Computed values

SrPt3O6 (space group Cmmm) by r²SCAN => elastic tensor component C44 40.6 GPa, elastic tensor component C55 41.8 GPa, elastic tensor component C66 95.0 GPa
Ti6VBi (space group Amm2, #38) by r²SCAN => ρλ figure of merit along the worst transport axis 59.7 ×10⁻¹⁶ Ω m²
Ba2Au3Zn4Bi (space group P-4m2) by r²SCAN => bulk elastic modulus 61 GPa
Rb4PtSi2O7 (space group P-1, #2) by r²SCAN => elastic tensor component C45 -0.3 GPa, elastic tensor component C46 1.6 GPa, elastic tensor component C56 0.4 GPa
MgCuP (space group P63mc) by r²SCAN => mean atomic volume 14.8 A^3/atom
ZrFe2CP (space group Cmcm, #63) by r²SCAN => bulk elastic modulus 169 GPa
RhPdSi (space group F-43m, #216) by r²SCAN => mean atoms-in-molecules (AIM) basin volume for Rh 17.6 Å3, mean atoms-in-molecules (AIM) basin volume for Pd 17.0 Å3, mean atoms-in-molecules (AIM) basin volume for Si 9.7 Å3
CaIrAl (space group Pbcm, #57) by r²SCAN => ΔH_f -0.72 eV per atom
Rb2TiPoSe2 (space group C2/m, #12) by r2SCAN+rVV10 => ΔH_f -1.25 eV per atom
PtCuSb (space group Cmce, #64) by r²SCAN => Fermi-level DOS including spin-orbit effects 0.36 per eV per atom
Ba5In2Al2IrO13Cl (space group P6_3/mmc, #194) by r²SCAN => splitting between the top valence band and the next same-spin band 0.00 eV
ordered TiSb0.5As0.25P0.25 (space group P-3m1, #164) by r²SCAN => elastic tensor component C11 182 GPa, elastic tensor component C12 72.3 GPa, elastic tensor component C13 88.0 GPa, elastic tensor component C33 190 GPa, elastic tensor component C44 112 GPa, elastic tensor component C14 -3.3 GPa